| compound | space group | case | method | remark | result |
|---|---|---|---|---|---|
| GaB2P3 | P3m1, trigonal | under an applied pressure of 8 GPa | r2SCAN | without LO-TO splitting | highest zone-center phonon frequency 805 cm-1 |
| Mg2Co3Ga | R-3m | +2% biaxial strain in the (0001) plane | LDA (VWN) | - | density of states within about 0.2 eV of the Fermi level 1.080 states/eV per atom; spin polarisation near the Fermi level -60.24 %; largest spin moment on one atom 1.206 μB |
| InB3N4 | P-43m, cubic | under an applied pressure of 3 GPa | PBEsol | without LO-TO splitting | highest zone-center phonon frequency 1005 cm-1 |
| VW2Al3 | P4/mmm, tetragonal | in the Ta3W2V lattice | SevenNet-0 (machine-learned potential) | without LO-TO splitting | highest zone-center phonon frequency 235 cm-1 |
| MgK2ZnH5F | I4mm | - | r2SCAN+D4 | - | mean electronic relative permittivity 3.556; long-wavelength refractive index (mean over directions) 1.886 |
| CuKCl2 | I-42d, tetragonal | +1.5% (001) biaxial strain, out-of-plane dimension fixed | r2SCAN | without LO-TO splitting | highest zone-center phonon frequency 255 cm-1 |
| AuV | P4/nmm, tetragonal | under an applied pressure of 16 GPa | PBEsol | - | volume 14.0 Å³/atom |
| Sc3TiAu4 | P4/mmm | - | MACE-MPA-0 (machine-learned potential) | - | volume 19.2 Å³/atom |